Calculated properties

formula & space group & method & theoretical direct gap Eg^dir [eV] \\
\hline
Al3SiCN3 & No. 31 & r2SCAN meta-GGA & 4.35 \\